Calculated properties

ZrF4 (β polymorph), (-111) surface, reaction Zr* + 4 F* + PMe3(g) → Zr vacancy + ZrF4(PMe3)(g) at a top Zr atom (originally bonded to 6 F), lateral cell area of 1.80 nm² by ωB97M-V//r²SCAN+rVV10 (remark: not checked against measurements) -> ΔE_rxn per atom removed (overall reaction) 1.88 eV
bulk HfF4 (C2/c), etch reaction HfF4(s) + 4 Hacac(g) → Hf(acac)4(g) + 4 HF(g) by ωB97M-V//r²SCAN+rVV10 (remark: only r2SCAN+rVV10 has a lab check's verdict) -> ΔE_rxn per atom removed (overall reaction) 2.33 eV
ScF3(100) at its fivefold site, reaction Sc* + 3 F* + 2 PMe3(g) → Sc vacancy + ScF3(PMe3)2(g) at a top Sc atom (originally bonded to 5 F), 1.62 nm² cell by rev-vdW-DF2//r²SCAN+rVV10 (remark: not checked against measurements; the vacancy's form may be peculiar to r2SCAN+rVV10) -> ΔE_rxn per atom removed (overall reaction) 3.02 eV
fluorinated anatase TiO2(101) at 10.3 F/nm², reaction Ti* + 4 F* + 3 SiCl4(g) → Ti vacancy + TiFCl3(g) + 3 SiFCl3(g) at a top Ti atom (originally bonded to 4 O and 2 F), lateral cell area of 1.16 nm² by RPBE//r²SCAN+rVV10 (remark: r2SCAN+rVV10 missed its lab check on which materials etch) -> ΔE_rxn per atom removed (overall reaction) 0.55 eV
solid MgCl2 (R-3m), etch reaction MgCl2(s) + CF3COOH(g) → MgCl(CF3COO)(g) + HCl(g) by ωB97M-V//r²SCAN+rVV10 (remark: only r2SCAN+rVV10 has a lab check's verdict) -> ΔE_rxn per atom removed (overall reaction) 2.49 eV
HfF4(100) with one added HfF4 unit, reaction Hf* + 4 F* + pyridine(g) → HfF4(py)(g) (py = pyridine) at the added Hf atom (originally bonded to 6 F), 1.52 nm² cell by rev-vdW-DF2//r²SCAN+rVV10 (remark: not checked against measurements) -> ΔE_rxn per atom removed (overall reaction) 0.33 eV
NiCl2(10-14) with one added NiCl2 unit, reaction Ni* + 2 Cl* + CO(g) → NiCl2(CO)(g) at the added Ni atom (originally bonded to 4 Cl), 1.44 nm² cell by r²SCAN+rVV10 (remark: not checked against measurements; another spin state is close in energy) -> ΔE_rxn per atom removed (overall reaction) 0.59 eV
solid ZnF2 (P42/mnm), etch reaction ZnF2(s) + 2 CO(g) → ZnF2(CO)2(g) by r²SCAN+rVV10 -> ΔE_rxn per atom removed (overall reaction) 2.27 eV
amorphous-phase HfOF2, reaction Hf* + 4 F* + SiBr4(g) → Hf vacancy + HfF3Br(g) + SiFBr3(g) at a top Hf atom (originally bonded to 6 F), lateral cell area of 1.39 nm² by rev-vdW-DF2//r²SCAN+rVV10 (remark: r2SCAN+rVV10 missed its lab check on which materials etch; one site of one small amorphous model) -> ΔE_rxn per atom removed (overall reaction) 1.99 eV
bulk AlF3 (R-3c), etch reaction AlF3(s) + CH3CN(g) → AlF3(CH3CN)(g) by rev-vdW-DF2//r²SCAN+rVV10 (remark: only r2SCAN+rVV10 has a lab check's verdict) -> ΔE_rxn per atom removed (overall reaction) 1.48 eV
bulk-phase Ru (P63/mmc), etch reaction Ru(s) + CO(g) → Ru(CO)(g) by RPBE//r²SCAN+rVV10 (remark: only r2SCAN+rVV10 has a lab check's verdict) -> ΔE_rxn per atom removed (overall reaction) 3.46 eV
clean (-111) facet of m-ZrO2, reaction Zr* + 4 HCOOH(g) → Zr vacancy holding 4 H + Zr(HCOO)4(g) at a top Zr atom (originally bonded to 6 O), lateral cell area of 1.33 nm² by r²SCAN+rVV10 (remark: this method missed its lab check on which materials etch) -> ΔE_rxn per atom removed (overall reaction) -1.74 eV
α-Al2O3(0001) slab with a fluorinated surface holding 10.2 F per nm², reaction Al* + 3 F* + HI(g) → Al vacancy + AlF2I(g) + HF(g) at a top Al atom (originally bonded to 3 F and 3 O), after surface restructuring, in a cell of 1.37 nm² by ωB97M-V//r²SCAN+rVV10 (remark: r2SCAN+rVV10 missed its lab check on which materials etch; the starting site has a lower form; the surface has many rebuilt forms, and lower ones may exist) -> ΔE_rxn per atom removed (overall reaction) 4.90 eV
bulk GaF3 (R-3c), etch reaction GaF3(s) + 3 CH4(g) → Ga(CH3)3(g) + 3 HF(g) by ωB97M-V//r²SCAN+rVV10 (remark: only r2SCAN+rVV10 has a lab check's verdict) -> ΔE_rxn per atom removed (overall reaction) 5.56 eV
solid NiF2 (P42/mnm), etch reaction NiF2(s) + Hacac(g) → NiF(acac)(g) + HF(g) by r²SCAN+rVV10 -> ΔE_rxn per atom removed (overall reaction) 2.70 eV
F-terminated β-Ga2O3(010) (11.6 F/nm²), reaction Ga* + 3 F* + 2 HI(g) → Ga vacancy + GaFI2(g) + 2 HF(g) at a top Ga atom (originally bonded to 3 F and 2 O), lateral cell area of 1.37 nm² by HSE06-D3(BJ)//r²SCAN+rVV10 (remark: r2SCAN+rVV10 missed its lab check on which materials etch; the surface is metastable, as it has a lower form) -> ΔE_rxn per atom removed (overall reaction) 2.96 eV